Formula & Symmetry & Case & Functional & Result \\
\hline
MnKS$_{2}$ & No. 15 & [100] axis strained uniaxially by +1.6% & SevenNet-l3i5 (machine-learned potential) & mean atomic volume 24.0 A^3/atom \\
CrTa$_{2}$C$_{3}$ & No. 71 & +2% (001) biaxial strain, out-of-plane dimension fixed & GGA-PBEsol & magnetic moment 0.36 μB per atom \\
NiCo$_{3}$Si$_{8}$ & No. 65 & [010] axis strained uniaxially by -1% & r²SCAN & electronic density of states near the Fermi level (within about 0.4 eV) 0.241 states/eV per atom; strain energy per atom 0.648 meV atom⁻¹; applied uniaxial stress (σ > 0 for tension) -1.552 GPa \\
W$_{3}$NbS$_{8}$ & No. 6 & - & GGA-PBEsol & theoretical energy band gap 0.00 eV \\
Al$_{5}$Ni & No. 167 & - & BLYP & theoretical energy band gap 0.00 eV \\
NbSe2 & P63/mmc & - & r²SCAN+rVV10 & electronic density of states near the Fermi level (within about 0.2 eV) 0.885 states/eV per atom \\
RbBr$_{2}$I & No. 123 & - & GGA-PBE & mean atomic volume 59.3 A^3/atom \\
PbCdSe2 & R-3m & - & SevenNet-0 (machine-learned potential) & mean atomic volume 26.7 A^3/atom \\
MnP-type platinum monogermanide & No. 62 & (001)-plane biaxial strain: -1.2% & GGA-PBEsol & electronic density of states near the Fermi level (within about 0.2 eV) 0.251 states/eV per atom; strain energy per atom 3.501 meV atom⁻¹; half-trace of the in-plane stress tensor (compression negative) -2.879 GPa \\
WHfO$_{5}$ & No. 31 & - & r²SCAN & electron effective mass 0.77 m_e \\
FeMnNb$_{2}$ & No. 123 & - & PET-OMat-S (machine-learned potential) & softest optical mode frequency at q = 0 (negative if unstable) 117.1 cm⁻¹ \\
Pb2ZrSnO6 & Amm2 & -2% biaxial strain in the (100) plane & r²SCAN & half-trace of the in-plane stress tensor (compression negative) -6.227 GPa \\
Al$_{3}$GaZn$_{2}$O$_{8}$ & No. 8 & [001] axis strained uniaxially by -1% & HSE06@PBE & theoretical direct gap E$_{g}$,dir 4.050 eV \\
Ga$_{5}$In$_{5}$PtLa$_{2}$ & No. 119 & - & GGA-PBE & electronic density of states near the Fermi level (within about 0.4 eV) 0.365 states/eV per atom \\
NbSi$_{3}$C$_{4}$ & No. 156 & - & PET-MAD-S 1.6 (machine-learned potential) & G$_{Hill}$ 124.2 GPa; Hill-averaged Young's modulus 310.4 GPa; C11 411.9 GPa; C12 98.94 GPa; C13 96.03 GPa; C33 457.8 GPa \\
TiSnPb$_{2}$O$_{6}$ & No. 99 & (001)-plane biaxial strain: -4.5% & GGA-PBE & lattice strain perpendicular to the (001) planes 17.13 % \\